Simulation summary

When ThTlAuSe3 (space group Cmcm) is calculated with BEEF-vdW (remark: doubtful: it includes the strain energy of another functional's geometry), the energy of formation is -1.04 eV/atom.
When Ca3Ti2O7 (space group Cmc21) (+0.75% biaxial strain in the (001) plane) is calculated with rigid-ion Morse (force field), the volume is 12.1 Å³/atom.
When CsBaP (space group P4/nmm) is calculated with MACE-MPA-0 (machine-learned potential), the lowest optical phonon at the zone centre (negative if imaginary) is 44.10 cm⁻¹.
When MnAl2TiO6 (space group R3) (+1% biaxial strain in the (0001) plane) is calculated with GGA-PBEsol (remark: not the ground state), the largest spin moment on one atom is 4.057 μB, the energy relative to the unstrained cell is 2.699 meV/atom and the mean in-plane stress, positive in tension is 4.523 GPa.
Experiment gives unstrained CaC2 (C11, I4/mmm) a = 3.88, c = 6.38 Å. Experiment gives unstrained CaC2 (tetragonal, I4/mmm) a density of 2.22 g/cm³ (298 K). We ran GGA-PBEsol on calcium acetylide (CaC2) (space group I4/mmm) (-2.4% biaxial strain in the (110) plane) and found that its lattice constant a is 3.796 Å, its lattice constant c is 6.193 Å, its density is 2.387 g/cm³, its mean distance to the nearest neighbour is 1.661 Å, its shortest distance from Ca to its first shell of neighbours is 2.468 Å and its longest distance from Ca to its first shell of neighbours is 2.799 Å.
We ran r2SCAN+D3(BJ) on Ga3AlTeSe3 (space group P3m1) (at 1 GPa) and found that its mean electron mass is 0.43 m_e.
When Cu2Sn3Pb (space group Pn-3m) is calculated with r²SCAN, the energy of formation is 0.13 eV/atom.
When IrSeSO8 (space group Cm) is calculated with r2SCAN+D3(BJ), the largest spin moment on one atom is 0.662 μB.